First-principles data

When the reaction OH* + CF3C2H4SH → C3H4F3S* + H2O on amorphous Al<sub>2</sub>O<sub>3</sub> with 7.2×10¹⁴ OH/cm² (1.11 nm² of surface per supercell) is calculated with HSE06-D3(BJ)//r²SCAN+rVV10 (remark: r2SCAN+rVV10 missed its lab check on barriers; a lower path may exist; one patch of a glass that a learned potential made; the slab has a lower form), the reaction barrier from the adsorbed state is 0.89 eV and the transition-state energy relative to the separated reactants is -0.09 eV.
When the reaction N-H* + ZnEt2 → N-ZnEt* + C2H6 (first ligand exchange) on NH<sub>2</sub>- and H-covered AlN(10-10), each outermost Al bearing one NH<sub>2</sub> and each outermost N one H (slab model with a 0.93 nm² lateral cell) is calculated with r²SCAN+rVV10 (remark: this method missed its lab check on barriers), the energy barrier measured from the adsorbed state is 0.54 eV, the transition-state energy relative to the separated reactants is -0.22 eV, the energy barrier of the reverse surface reaction, from adsorbed products is 1.62 eV and the energetic span of the reaction path, desorption included (largest rise from any state to a later one) is 0.54 eV.